Simulation summary

Formula; Space group; System; measured; Theory; Remark; Result
hexagonal Cd6Ba5; No. 187; -; -; HSE06 hybrid DFT; doubtful: it includes the strain energy of another functional's geometry; formation energy -0.27 eV/atom
monoclinic ZrSc5P6; No. 12; (010) slab, 5.6 Å film; -; vdW-DF-cx; doubtful: it includes the strain energy of another functional's geometry; surface energy 1.93 J/m2
YCu4In; F-43m; -; -; r2SCAN+D3(BJ)-ATM; -; computed gap between filled and empty levels 0.000 eV
Cu3NiCo; -; (11-20)-oriented film, about 7 Å thick, with Ru for the outermost Co; -; DFT (PBEsol); -; "density of states within about 0.2 eV of the Fermi level 0.839 states/eV per atom; spin polarisation near the Fermi level -40.93 %; largest spin moment on one atom 1.636 μB"
trigonal Cs2Sb2Al2O7; No. 164; barium-on-cesium substitution (Ba_Cs), 1 in 6; -; r2SCAN+rVV10; doubtful: the moment doesn't fit the electron count, so bands are partly filled on this k-mesh; "net spin moment of the cell 0.565 μB; largest spin moment on one atom 0.010 μB"
monoclinic AlInN2; No. 8; neutral indium-site vacancy (V_In) (site 3 of 3), 32-atom cell; Al0.5In0.5N (alloy, wurtzite, P63mc): optical gap = 2.56 eV (film, sputtered on sapphire, degenerate n-type 10^20-10^21 cm-3, Burstein-Moss shifted); HSE12; doubtful: the moment doesn't fit the electron count, so bands are partly filled on this k-mesh; "computed widest gap near the Fermi level 0.626 eV; computed gap between filled and empty levels 0.000 eV; net spin moment of the cell 2 μB; largest spin moment on one atom 0.593 μB"
tetragonal FeNb2; No. 140; (100) slab, 9.0 Å film; -; DFT (PBEsol); -; surface energy 2.89 J/m2
tetragonal NbLa2O5; No. 87; neutral fluorine in an interstitial position (F_i), 32-atom cell, from the pure elements; -; SevenNet-l3i5 (machine-learned potential); -; formation energy -2.11 eV
Pb3SSe2; C2/m; -; -; r2SCAN meta-GGA; -; bulk modulus 53 GPa
tetragonal ZnHgMg2Se4; No. 121; -; -; WC; -; "hole mass (harmonic mean over directions) 0.343 m_e; shear modulus (Hill average) 15.69 GPa; Young's modulus (Hill average) 42.94 GPa; elastic constant C11 68.53 GPa; elastic constant C12 49.62 GPa; elastic constant C13 47.38 GPa"
Ca3Bi2Sb; P63/mcm; (10-10) surface, 7.2 Å film; -; MACE-MPA-0 (machine-learned potential); -; surface energy 0.57 J/m2
orthorhombic ScSCl; No. 59; tin-on-scandium substitution (Sn_Sc), 1 in 8; -; r2SCAN meta-GGA; doubtful: it includes the strain energy of another functional's geometry; substitution energy 5.22 eV